Simulation summary

We ran transition-state theory on rev-vdW-DF2//r2SCAN+rVV10 on the reaction HfCl4 → HfCl3* + Cl* at a full inhibitor layer of 1,2-ethanedithiol (bound by ethanedithiol → C2H5S2* + ½ H2; 3.2 per nm²), less one molecule per cell, on clean Ru(0001) (10 Pa gas pressure, 1.57 nm² cell) (remark: not checked against measurements; from a constrained structure, not a true saddle; the product can fall back, so it assumes a further step that takes 1 s; with estimated vibrations) and found that its log10(net TOF / s⁻¹) at 150 °C, without competing reactions is 1.8, its log10(net TOF / s⁻¹) at 250 °C, without competing reactions is 1.5 and its log10(net TOF / s⁻¹) at 350 °C, without competing reactions is 1.4.
We ran r2SCAN+rVV10 on the reaction Mo(NMe2)4 → Mo(NMe2)3* + NMe2* (Mo(NMe2)4 = tetrakis(dimethylamido)molybdenum) at a full inhibitor layer of aniline (bound by aniline → C6H6N* + ½ H2; 2.7 per nm²), less one molecule per cell, on clean W(110) (surface cell area 1.48 nm²) and found that its interatomic distance between the reacting molybdenum and nitrogen atoms at the transition state is 3.72 Å, its interatomic distance between the reacting molybdenum and tungsten atoms at the transition state is 3.89 Å and its interatomic distance between the reacting nitrogen and tungsten atoms at the transition state is 2.10 Å.
We ran transition-state theory on HSE06-D3(BJ)//r2SCAN+rVV10 on the reaction [C5H13O2Si]* + MoCl5 → Cl* + [C5H13O2Si]MoCl4* at a full inhibitor layer of trimethoxy(propyl)silane (bound by Si(nPr)(OMe)3 + H* → SiC5H13O2* + CH4O; 2.5 per nm²) on amorphous HfO2 with 6.7 OH per nm² (1.19 nm² cell, gas at 10 Pa) (remark: not checked against measurements; an unconfirmed saddle; its electronic state is in doubt; one patch of a glass that a learned potential made; with estimated vibrations) and found that its log10 of the surface reaction rate constant relative to the adsorbed state, k in s⁻¹, T = 400 °C is 2.7.
When the reaction C5H15N2Si* → CH3* + C4H12N2Si* at a full inhibitor layer of tris(dimethylamino)(methyl)silane (bound by SiMe(NMe2)3 → SiC5H15N2* + C2H6N*; 1.3 per nm²) on bare Mo(110) (1.54 nm² cell) is calculated with RPBE//r2SCAN+rVV10 (remark: r2SCAN+rVV10 missed its lab check on layers' densities and losses; a higher saddle may lie on the way), the activation energy (E<sub>act</sub>) is 0.58 eV.
We ran transition-state theory on ωB97M-V//r2SCAN+rVV10 on the reaction O-[C3H9Si]* + Al(iBu)3 → O-Al(iBu)2* + [C3H9Si]iBu (Al(iBu)3 = triisobutylaluminium) at a full inhibitor layer of (dimethylamino)trimethylsilane (bound by SiMe3(NMe2) + H* → SiC3H9* + C2H7N; 2.8 per nm²) on amorphous SiO2 with 4.1 OH per nm² (1.45 nm² cell, gas at 10 Pa) (remark: not checked against measurements; from a constrained structure, not a true saddle; one patch of a glass that a learned potential made; the slab has a lower form; with estimated vibrations) and found that its log10 of the surface reaction rate constant relative to the adsorbed state, k in s⁻¹, T = 250 °C is -8.2.
We ran rev-vdW-DF2//r2SCAN+rVV10 on the reaction RuO4 → RuO3* + O* on clean Rh(111) (surface cell area 0.99 nm²) (remark: not checked against measurements; its electronic state is in doubt; r2SCAN+rVV10's magnetism here may be an artefact) and found that its energy of the adsorbed products relative to the separated reactants, with surface annealing is -3.61 eV.
When the reaction [C6H5FN]* + MoCl5 → Cl* + [C6H5FN]MoCl4 at a full inhibitor layer of FC6H4NH2 (bound by FC6H4NH2 + OH* → C6H5NF* + H2O; 3.6 per nm²) on amorphous Al2O3 with 7.2 OH per nm² (1.11 nm² cell) is calculated with rev-vdW-DF2//r2SCAN+rVV10 (remark: not checked against measurements; from a constrained structure, not a true saddle; one patch of a glass that a learned potential made; the adsorbed precursor is ionized, so this holds only at about one per cell; the constraint may raise the top; the slab has a lower form), the E<sub>a</sub> from the adsorbed state is 1.42 eV.
We ran rev-vdW-DF2//r2SCAN+rVV10 on the reaction Ru(PhEt)(Et-chd) → C16H21Ru* + H* (by C-H scission, with further changes of bonds; Ru(PhEt)(Et-chd) = (1-ethyl-1,4-cyclohexadiene)(ethylbenzene)ruthenium) on clean C54-TiSi<sub>2</sub>(001) surface (surface cell area 1.57 nm²) (remark: r2SCAN+rVV10 missed its lab check on barriers; a lower path may exist; crowded by its periodic images; other bonds change too; the slab has a lower form) and found that its apparent activation energy relative to the separated reactants is -2.54 eV.